Calculated properties

Formula & Symmetry & System & Theory & Remark & Result & experiment \\
\hline
cubic barium zirconium titanium oxide Ba$_2$ZrTiO$_6$ & Fm$\bar{3}$m & Sb$_{Zr}$ defect, substituted fraction x = 1/4 & MACE-MPA-0 (machine-learned potential) & - & energy of substitution 6.13 eV & - \\
cubic Sn$_3$SiC$_4$ & P$\bar{4}$3m & - & PBEsol & - & electron band mass 0.72 m_e & - \\
trigonal titanium niobium aluminum carbide TiNbAlC & P$\bar{3}$m1 & (11$\bar{2}$0)-oriented surface, 4.6 Å thick & PBE & - & N(E) within ~0.2 eV of E$_F$ 0.727 states/eV per atom & - \\
hexagonal niobium rhenium silicide NbReSi & P$\bar{6}$2m & (10$\bar{1}$0)-oriented surface, 17.8 Å thick & PBEsol & doubtful: it includes the strain energy of another functional's geometry & surface energy σ 2.90 J m-2 & - \\
AlCl3 (aluminum chloride) & - & neutral vacant chlorine site in a sheet, 32-atom cell, Al-rich & MACE-MPA-0 (machine-learned potential) & - & E$_f$ 0.42 eV & - \\
Sb4Se3S3 & P2/m & - & PBE+D3(BJ) & - & heat of formation -0.30 eV/atom & - \\
magnesium oxide MgO & - & (001)-oriented surface, 8.5 Å thick & HSE06 & - & calculated band-gap energy 4.89 eV & bulk MgO (magnesia, Fm-3m): band gap 7.8 eV \\
rhombohedral ZnMgGe$_2$O$_6$ & R3 & - & MACE-MPA-0 (machine-learned potential) & - & arithmetic mean of the Voigt and Reuss shear moduli 72.70 GPa; Hill-averaged Young's modulus 189.2 GPa; elastic stiffness constant C$_{11}$ 324.0 GPa; elastic stiffness constant C$_{12}$ 133.6 GPa; elastic stiffness constant C$_{13}$ 74.48 GPa; elastic stiffness constant C$_{33}$ 246.3 GPa & - \\
tetragonal Al$_3$P$_2$As & I$\bar{4}$m2 & Ti$_{Al}$ defect (next to 4 P), substituted fraction x = 1/15 & LDA & - & total spin magnetic moment of the cell 1 μ_B; maximum spin magnetic moment on a single atom 0.597 μ_B & - \\
monoclinic PbSnGe$_2$Se$_4$ & Pm & Ga$_{Ge}$ defect (site 2 of 2), (001) biaxial strain ε$_∥$ = +2.25% (ordered-cell indexing), 1 of 8 sublattice sites & rVV10 & - & unit cell dimension a 4.625 Å; b lattice parameter 4.242 Å; unit-cell edge length c 11.47 Å; doped-site bond distance d$_{avg}$, averaged over the 3 nearest neighbours 2.794 Å; volume change per atom -0.136 % & - \\
monoclinic GeSi$_3$ & C2/m & (100)-oriented surface, film thickness: 12.7 Å, termination: H & GLLB-SC & - & calculated band-gap energy 1.38 eV & - \\
β-Ge$_3$N$_4$ & P6$_3$/m & (0001)-oriented surface, 4.7 Å thick & PBEsol & - & electron affinity χ 5.84 eV & - \\
hexagonal ScHf$_3$ intermetallic & P6$_3$/mmc & (0001)-oriented surface, 10.1 Å thick & PW91 & - & work function Φ 4.20 eV & - \\
3R-TaS$_2$ & - & freestanding sheet, 3-layer slab & LDA (VWN) & - & N(E) within ~0.2 eV of E$_F$ 0.741 states/eV per atom & - \\
In3PAs2 & P3m1 & (11-20) surface, 6.5 Å film & PET-OMat-S+D3(BJ) (machine-learned potential) & - & surface energy σ 0.72 J m-2 & - \\
MgSn intermetallic & - & slab model of the (100) surface, thickness t ≈ 11 Å (ordered-cell indices) & LDA & - & unit cell dimension a 4.839 Å; b lattice parameter 5.397 Å; mean NN distance 2.904 Å; thickness t measured between outermost atomic centres 8.781 Å & - \\